BaIr2O6 in P-31m by r2SCAN meta-GGA (remark: may be too low, without LO-TO splitting) → highest phonon frequency 681 cm-1
HgP2 in R3m by r2SCAN meta-GGA → band gap's slope at 300 K (by vibrations at a fixed lattice) -0.61 meV/K, band gap's zero point shift (by vibrations at a fixed lattice) -62 meV, band gap's shift at 300 K (by vibrations at a fixed lattice) -214 meV
CuScZrSe4 in Imma, p-type transport by r²SCAN with spin–orbit coupling (remark: The undoped crystal's own electrons and holes change the coefficient by 10 μV/K or more up to 10¹⁹ per cm³ at 300 K, up to 10²⁰ at 600 K and up to 10²⁰ at 900 K, and the second set's often at heavier doping and lower temperature too. Those values, of which some even have their sign reversed, hang on the overlap, and on giving electrons and holes the same relaxation time. r2SCAN can close a real gap. HSE06 gives these bands a gap of 0.31 eV) → highest power factor over relaxation time (with a coefficient of at least 100 microvolt per K, 300 K) 4.2 ×10¹⁰ W/(m K² s), highest power factor over relaxation time (with a coefficient of at least 100 microvolt per K, 600 K) 21 ×10¹⁰ W/(m K² s)
Y2Ni2Sn in Immm by r2SCAN meta-GGA → root mean square Fermi speed 0.40 ×10⁶ m/s, coupling weighted logarithmic mean phonon energy 12 meV, coupling weighted root mean square phonon energy 15 meV, lambda times mean square phonon energy 87 meV², phonon energy below which half of lambda lies 13 meV, highest phonon energy 26 meV
FeCr2TiO6 in P1 by r²SCAN+U and HSE06 → static dielectric constant 15.6
Zr3Cu4Si2 in P-62m, Si 2p3/2 core level by HSE06 hybrid DFT → binding energy from the Fermi level 98.51 eV
MgHgSn2P4 in I-4 by HSE06 with spin–orbit coupling → undoped conductivity over relaxation time (900 K) 0.0014 ×10¹⁸ per Ω m s
NiRh2S4 in Fd-3m by r2SCAN meta-GGA → magnetic moment 0.00 μB/atom